Crystal & Case & Functional & Remark & Result \\
\hline
loss of one H atom from adsorbed MoHO$_2$I to the Mo(110) surface, leaving MoO$_2$I* and H* & - & optB88-vdW//rev-vdW-DF2 & this method puts whole depositions too far uphill; a bond is so stretched that an adsorbate may be little more than its pieces & surface reaction energy ΔE, each adsorbate in its own cell -0.27 eV \\
H-occupied O vacancy in amorphous In-Zn oxide with In:Zn = 1:1 & - & HSE06 (relaxed in HSE06) & a learned potential made the glass; not checked against measurements; leaves out levels buried in the valence band; some of its traps are shallow in r2SCAN, and may ionise in a larger cell & σ(occupied KS defect level) over sites, q = -1 0.19 eV \\
dehydrated amorphous SiO$_2$ with 1.4 free OH groups per nm² and strained, exposed Si atoms & MoCl5 adsorbed on a full inhibitor layer of aniline (bound by aniline → C6H6N* + H*; 1.4 per nm²), 1.45 nm² cell & r²SCAN+rVV10 & not checked against measurements; one patch of a glass that a learned potential made; the slab has a lower form & adsorption energy for molecular (undissociated) adsorption, negative if favourable -1.15 eV \\
solid Hf(C8H13O3)2(OiPr)2 (C8H13O3 has SMILES CC([O-])=CC(=O)OC(C)(C)C) & molecular crystal, space group C2/c, 2 formula units per primitive cell & rev-vdW-DF2 & this method missed its lab check on differences between like compounds; melting and decomposition are ignored; this method overstates metal-organics' vapor pressures, on average over tenfold; a very soft mode may overstate the entropy and pressure; this functional's sublimation energies depend on the pseudopotentials & log10 of the vapor pressure in Pa at 25 °C -4.6; log10 of the vapor pressure in Pa at 100 °C 0.3; log10 of the vapor pressure in Pa at 150 °C 2.5; log10 of the vapor pressure in Pa at 200 °C 4.3; temperature for a sublimation pressure of 1 Torr 413 K \\
H-terminated Si(111) (one H per surface Si atom) & band of the Si-H stretch of SiH bonded to three Si (9 modes per cell), 1.2 nm² cell & DFT (PBEsol) & not checked against measurements; rough, from few k-points & integrated IR absorption intensity per cell, summed over both in-plane polarisations 0.0 km/mol \\
polar orthorhombic HfO$_2$ containing Zr on 50% of the cation sites in a planar arrangement, adjacent cation planes normal to the a axis being filled in turn & stress-free, Hf16Zr16O64 cell & r²SCAN+rVV10 & - & effective number of nearest neighbors of Zr 6.8; mean bond length at Zr sites 2.145 Å; effective number of nearest neighbors of Hf 6.8; mean bond length at Hf sites 2.134 Å; effective number of nearest neighbors of O 3.4; mean bond length at O sites 2.138 Å \\
bare ruthenium(0001) & reaction SiMe2(NMe2)2 → C6H17N2Si* + H* (by C-H scission; SiMe2(NMe2)2 = bis(dimethylamino)dimethylsilane), 1.01 nm² cell, gas at 10 Pa & transition-state theory on r²SCAN+rVV10 & this method missed its lab check on sticking probabilities; assumes that the H is carried off & log10(r$_{net}$ / s⁻¹) per site at 150 °C, competing reactions neglected 4.3; log10(r$_{net}$ / s⁻¹) per site at 250 °C, competing reactions neglected 4.3; log10(r$_{net}$ / s⁻¹) per site at 350 °C, competing reactions neglected 4.2; log10(r$_{net}$ / s⁻¹) per site at 450 °C, competing reactions neglected 4.2 \\
gaseous MoF5⁺ & singlet, cation of: molybdenum pentafluoride & ωB97X-D3(BJ) & - & shortest Mo–F bond length (central atom to ligand) 1.755 Å; longest Mo–F distance from the central atom to a ligand 1.786 Å; min ∠F-Mo-F 90 °; maximum bond angle θ(F-Mo-F) 180 ° \\